Simulation summary

- a free-standing (010) film of 6 cation layers cut from polar orthorhombic (Pca21) ZrO2, polar axis c, with 1 × (O added as a peroxide) on each face per 27 Å² cell: one-shot HSE06 on r2SCAN+rVV10 orbitals and geometries (remark: this method missed its lab check; the k-mesh can miss a band edge) ionisation energy from the bulk band edge (mean of both faces) 8.43 eV
- isolated slab with 5 metal-atom layers built from bulk P21/c HfO2 in the (001) orientation, clean surface: one-shot HSE06 on r2SCAN+rVV10 orbitals and geometries (remark: not checked against measurements; the k-mesh can miss a band edge) mean IE of the two faces 8.16 eV, electron affinity χ (two-surface average) 2.77 eV, theoretical band gap (counting any surface states) 5.4 eV